DFT results

Crystal & Space group & Case & Theory & Remark & Result \\
\hline
gaseous Ta(NtBu)(OH) & - & name: (tert-butylimido)(hydroxo)tantalum & binary-encounter-Bethe (BEB) theory on Hartree-Fock orbitals with an ωB97M-V threshold & not checked against measurements; Hartree-Fock's electronic state may differ from DFT's; spin-contaminated & peak electron-impact total ionization cross section (TICS) 19.7 Å²; incident electron energy at maximum ionization cross section 72 eV \\
unsupported (110) nanosheet comprising 8 cationic layers of m-HfO$_2$ (P21/c) & - & O → NH substitution, 1 per 38 Å² on each side & r²SCAN+rVV10 & not checked against measurements & surface stress f along the 5.25 Å cell axis (f > 0 for tension) -3.02 N/m; surface stress ⊥ 5.25 Å cell edge (+ tensile, − compressive) 1.46 N/m; shear surface stress along the 5.25 Å cell edge (absolute value) 0.07 N/m \\
hydrogen-terminated Ge(110) surface & - & reaction SiH2(g) + H* → SiH3* (insertion in a surface bond) at a surface Ge atom, 1.36 nm² supercell & r²SCAN+rVV10 & not checked against measurements; a structure isn't fully relaxed & reaction energy relative to the separated reactants -3.04 eV \\
HF surface species on an MoSi$_2$(112) slab (tetragonal, Si-terminated) & - & - & detailed balance with unit sticking on rev-vdW-DF2 & this method missed its lab check on binding energies & log10 k$_{des}$ (s⁻¹) at 200 °C 11.4; log10 k$_{des}$ (s⁻¹) at 300 °C 11.7; log10 k$_{des}$ (s⁻¹) at 400 °C 11.9 \\
amorphous indium gallium zinc oxide with an atomic ratio of In:Ga:Zn = 2:1:1 & - & O atom (bonded to 2 In and 1 Ga at 1.85 to 2.09 Å), defect-free quenched configuration #7 & r²SCAN with semicore states & such values missed their lab check; a learned potential made the glass & ¹⁷O C_Q 4.65 MHz \\
rutile TiO2 & P42/mnm & vacancy of Ti, charge -3, spin 1/2, about C1 symmetry, nucleus: Ti with 6 O at 1.86 to 2.11 Å, 3.2 Å from the atom with the most spin & r²SCAN on HSE06 geometries & this charge is never the stable one; in a test radical the isotropic part was over 25% off the all-electron value & ⁴⁷Ti isotropic hyperfine coupling constant 1.03 MHz; titanium-47 axial hyperfine parameter b, defined by A∥ = a + 2b -0.15 MHz \\
combined attack of HF and H$_3$O⁺ on a Si(OH)F$_2$-OSi(OH)$_3$ cluster representing SiO$_2$ with Si–O bond rupture in aqueous medium & - & associative mechanism, 3 additional explicit waters, preformed etchant complex at 1 mol/L & ωB97M-V/C-PCM//B3LYP-D4 & this method missed its lab check & G(reactant complex) − G(separated reactants) at 25 °C 26.5 kJ/mol; free energy of the Si–F bond-forming transition state TS1 relative to the isolated reactants at 25 °C 46.8 kJ/mol; relative free energy ΔG of the adduct IM1 at 25 °C (separated reactants taken as zero) 26.8 kJ/mol; G(TS2) − G(separated reactants) for H transfer at 25 °C 43.1 kJ/mol; free energy of intermediate 2 (an adduct) with respect to the isolated reactants at 25 °C 37.9 kJ/mol; ΔG(separated reactants → Si-O cleavage TS3) at 25 °C 40.4 kJ/mol \\
W (110), bare & - & reaction SiH2(NEt2)2 → SiH(NEt2)2* + H* (SiH2(NEt2)2 = bis(diethylamino)silane) at a full inhibitor layer of aniline (bound by aniline → C6H6N* + ½ H2; 2.0 per nm²), less one molecule per cell,, A = 1.48 nm², P = 10 Pa & transition-state theory on rev-vdW-DF2//r²SCAN+rVV10 & not checked against measurements; assumes that the H is carried off; with estimated vibrations & log10 of the net rate per site in s⁻¹ at 150 °C, ignoring competing reactions 4.3; log10 of the net rate per site in s⁻¹ at 250 °C, ignoring competing reactions 4.2; log10 of the net rate per site in s⁻¹ at 350 °C, ignoring competing reactions 4.2 \\
bare monoclinic WO3(001) & - & reaction MoO2Cl2 → MoO2Cl* + Cl* (dissociative adsorption), 1.08 nm² cell & r²SCAN+rVV10 & not checked against measurements & binding energy before reaction (negative if bound) -1.22 eV; reaction energy relative to the separated reactants -0.93 eV \\
interstitial Cl in amorphous InGaZnO4 & - & at a site where it rests at charge -1 as a chloride ion, with Cl bonded to Zn at 2.30 Å, Zn at 2.51 Å, Zn at 2.68 Å, Fermi level at the conduction band minimum, against ½Cl2 & r2SCAN meta-GGA & a learned potential made the glass; not checked against measurements; one site in one model & defect formation energy, q = -1 -0.48 eV \\
C & Fd-3m & F on C's site, in its lowest form at each charge & r2SCAN meta-GGA & - & defect relaxation volume for q = 0 7.0 Å³; dE_f/dε for biaxial strain in the (001) plane, tension positive, q = 0 -353 meV/%; strain derivative of the defect formation energy for uniaxial stress along [110] (tensile strain positive), charge state 0, minimum over defect orientations -203 meV/%; strain sensitivity of the defect formation energy under [110] uniaxial tensile stress, signed maximum over orientations (q = 0) -145 meV/% \\
otherwise uncovered (10$\bar{1}$0) surface of GaN & - & reaction H* + H* → H2(g) (recombinative desorption) at two bonded surface atoms (Al-H and N-H), 1.32 nm² supercell & HSE06-D3(BJ)//r²SCAN+rVV10 & r2SCAN+rVV10 missed its lab check on barriers & forward activation energy 1.99 eV; E$_a$,rev (from adsorbed products) 0.44 eV \\
gaseous ZnMe(iBu) & - & name: isobutyl(methyl)zinc & binary-encounter-Bethe (BEB) theory on Hartree-Fock orbitals with an ωB97M-V threshold & not checked against measurements & ⟨σ$_{ion}$ v⟩ for Maxwellian electrons at kT_e = 2 eV 3.9e-16 m³/s; ⟨σ$_{ion}$ v⟩ for Maxwellian electrons at kT_e = 3 eV 3.1e-15 m³/s; ⟨σ$_{ion}$ v⟩ for Maxwellian electrons at kT_e = 5 eV 2.1e-14 m³/s; ⟨σ$_{ion}$ v⟩ for Maxwellian electrons at kT_e = 10 eV 1.1e-13 m³/s \\
trimolybdenum silicide & Pm$\bar{3}$n & (111)-oriented surface, outer planes as cut: Si/Mo3/Si/Mo3 at depths of 0.0/0.7/1.4/2.1 Å & r²SCAN+rVV10//rev-vdW-DF2 & not checked against measurements & work function Φ 4.44 eV \\
conversion of SiF* + H* to HF* + Si* over PtSi(011) with Si termination (b the shortest axis, c the longest) & - & - & RPBE//rev-vdW-DF2 & not checked against measurements & reaction energy at infinite separation of the adsorbed species 1.79 eV \\
reaction Al(dmap)(CH3)* → Al(CH3)* + dmap* on Ni(111) & - & dmap: 1-dimethylamino-2-propoxide & harmonic transition-state theory on optB88-vdW//rev-vdW-DF2 & the same calculation in rev-vdW-DF2 missed its lab check on barriers & log10(k$_1$/s⁻¹), forward step, T = 200 °C 3.4; log10(k$_1$/s⁻¹), forward step, T = 300 °C 5.0; log10(k$_1$/s⁻¹), forward step, T = 400 °C 6.1; lg(k$_{rev}$/s⁻¹) at 300 °C, site-normalised, unit coverages 8.0 \\
La/Ta co-substituted anatase TiO$_2$ with 1 La and 1 Ta on the Ti sublattice per 8 f.u. & - & lowest-energy configuration found, zero stress, space group P1, axes of the ideal anatase cell with a ≤ b & DFT (PBEsol) & the same calculation in r2SCAN+rVV10 missed its lab check; the cell is polar, so this may be a frozen ferroelectric's response & wavenumber of the soft transverse optical phonon polarised along a 123 cm⁻¹; soft-mode frequency along the b axis 127 cm⁻¹; polar soft-mode frequency ω$_{SM}$ along c 232 cm⁻¹; a-axis soft-mode contribution normalized to the a-axis ionic dielectric constant 0.21; soft-mode dielectric strength normalised to the sum over all polar phonons (E ∥ b) 0.15; soft-mode fraction of the ionic dielectric constant along c 0.12 \\
4H-carborundum & P6$_3$mc & As–O complex ($\mathrm{As_{Si}}$–$\mathrm{O_{i}}$), 4H polytype, charge +1, on the Si site with 4 C at 1.88 to 1.89 Å and the C site with 4 Si at 1.88 to 1.90 Å, atom: As with 4 C at 1.89 to 1.93 Å, part of the defect & HSE06 ΔSCF on r²SCAN geometries & such values missed their lab check & ΔE$_B$(As 3d) relative to As_Si (q = +1) -0.15 eV \\
fluorine–scandium neutral-atom pair in isolation & - & ΔE = E$_{pair}$ − ΣE_atom, lowest electronic state identified & scalar-relativistic LDA & not checked against measurements & potential energy of interaction with the atoms 1.5 Å apart -6.038 eV \\
an extra Mg atom in amorphous AlN & - & Fermi level at mid-gap & HSE06 on r²SCAN geometries & not checked against measurements; a learned potential made the glass & equilibrium charge state 2 e \\
V_O near the m-HfO$_2$(001)/a-SiO$_2$ interface & - & 2.2 Å into the amorphous SiO2 from interface 1, total charge 0, reaction: Si-Si + H2 → Si-H + H-Si & RPBE & one path at one site in one model; an end point may not be fully relaxed; may include a change elsewhere in the stack; not checked against measurements & E$_{IS}$ relative to neutral site + H$_2$(g) 0.04 eV \\
nitrided SiO2 on Si(001) & - & regular Si-Si bond with added 2 F (charge 0; 1.3 Å into the Si from the interface; nearest its centre are Si at 1.1 Å, F at 1.2 Å and O at 1.9 Å) in a stack & PBEsol on HSE06 geometries & atoms' shifts narrowly missed their lab check; one small model of the interface & defect-induced initial-state Si 2p CLS of a single atom at 4.3 Å from the centre of the defect -0.06 eV; initial-state ΔBE(Si 2p) due to the defect (avg. of 2 atoms, 5.0 Å from defect center) -0.08 eV; defect-induced initial-state Si 2p CLS of a single atom at 5.1 Å from the centre of the defect -0.07 eV; defect-induced initial-state Si 2p CLS of a single atom at 5.2 Å from the centre of the defect -0.12 eV; defect-induced initial-state Si 2p CLS of a single atom at 5.3 Å from the centre of the defect -0.07 eV; defect-induced initial-state O 1s CLS of a single atom at 5.4 Å from the centre of the defect 0.03 eV \\
gas-phase dissociative electron attachment e⁻ + ZrCl2(OEt) → ZrCl2⁻ + OEt & - & - & PBE0-D3(BJ)//ωB97X-D3(BJ) & not checked against measurements; a structure keeps a stray imaginary mode & thermodynamic threshold (T = 0 K) 3.81 eV \\
oxygen vacancy in amorphous In–Ga–O (In:Ga = 1:1) & - & avg. over sites & HSE06 (relaxed in HSE06) & a learned potential made the glass; probably too shallow; leaves out levels buried in the valence band, so may be too shallow; some of its traps are shallow in r2SCAN, and may ionise in a larger cell & occupied defect Kohn–Sham eigenvalue relative to the CBM, charge 0 -1.53 eV \\